Simulation summary

We ran GGA-PBE on L10 CoPt (101) (13.1 Å thick film) and found that its mean nearest-neighbour distance is 2.585 Å, its vertical distance between the film's topmost and bottommost nuclei is 10.93 Å and its shortest nearest-neighbor distance is 2.523 Å. We ran GGA-PBEsol on Sc3Al (111) in Pm-3m (10.1 Å thick film) and found that its mean nearest-neighbour distance is 3.011 Å, its vertical distance between the film's topmost and bottommost nuclei is 7.641 Å and its shortest nearest-neighbor distance is 2.975 Å. We ran GGA-PBEsol on the (0001) surface of alpha-quartz GeO2 in P3121 (17.1 Å film) (remark: doubtful) and found that its mean nearest-neighbour distance is 1.764 Å and its shortest nearest-neighbor distance is 1.754 Å. When the (110) surface of HfCoSi in F-43m (10.2 Å film) is calculated with GGA-PBE, the mean nearest-neighbour distance is 2.410 Å, the vertical distance between the film's topmost and bottommost nuclei is 8.192 Å and the shortest nearest-neighbor distance is 2.340 Å. When perovskite barium zirconium sulfide (001) in Pnma (10.6 Å thick film) is calculated with GGA-PBE, the mean nearest-neighbour distance is 2.612 Å, the vertical distance between the film's topmost and bottommost nuclei is 9.797 Å and the shortest nearest-neighbor distance is 2.350 Å. We ran GGA-PBEsol on TaWO4 (100) in Cmmm (7.0 Å thick film) and found that its mean nearest-neighbour distance is 1.958 Å, its vertical distance between the film's topmost and bottommost nuclei is 6.843 Å and its shortest nearest-neighbor distance is 1.896 Å. We ran GGA-PBE on the (10-10) surface of L11 PtCu in R-3m (4.7 Å film) and found that its mean nearest-neighbour distance is 2.562 Å, its vertical distance between the film's topmost and bottommost nuclei is 3.756 Å and its shortest nearest-neighbor distance is 2.509 Å. We ran GGA-PBEsol on a sheet of AlN and found that its mean nearest-neighbour distance is 1.798 Å, its separation of the outermost nuclei along the surface normal is 0.000 Å and its average bond length from Al to its 3 closest atoms is 1.798 Å.